Computed values

α-AlF3(01-12) with one extra AlF3 formula unit, ligand transfer F* + TiCl4 → Cl* + TiFCl3, which hands Cl to the added Al atom (originally bonded to 5 F), surface area of 1.92 nm² per cell
functional: RPBE//r²SCAN+rVV10
remark: r2SCAN+rVV10 missed its lab check on barriers; a higher saddle may lie on the way; a lower path may exist; the barrier may be largely the molecule's release from another site
activation barrier (from the adsorbed state): 0.65 eV
transition-state energy (relative to the separated reactants): 0.69 eV
reverse barrier (from the adsorbed products): 1.05 eV
overall barrier (largest rise from any state to a later one, desorption included): 0.69 eV